Simulation summary

Calculations on a C atom (in a molecule with no bond to the surface; bonded to 2 H and 2 C) of intact adsorbed Si(nPr)(OMe)3 on CH3-functionalized a-SiO2 with 4.1 Si-CH3 sites per nm² (surface concentration Γ = 0.69 nm⁻²) with PBEsol ΔSCF on r²SCAN+rVV10 geometries (remark: not checked against measurements; one small patch, and a learned potential made the glass) yield a core-level C 1s binding-energy shift (relative to C bonded to 2 H and 2 C in gaseous Si(nPr)(OMe)3) of -1.02 eV.